beta-silicon nitride, (B_{Si} + Mg_{Si}) complex, charge -2, spin 1/2, about Cs symmetry, nucleus: N with 1 B at 1.60 Å and 2 Si at 1.72 to 1.73 Å, 2.52 Å from the atom with the most spin, mean of 2 alike by PBEsol on HSE06 geometries => ¹⁴N isotropic hyperfine coupling constant 5.97 MHz, ¹⁴N anisotropic hyperfine constant b (A∥ = a + 2b) 2.69 MHz, ¹⁴N nuclear quadrupole coupling constant -2.27 MHz, ∫(ρ↑ − ρ↓) dV over the atom's Voronoi cell 0.049 electrons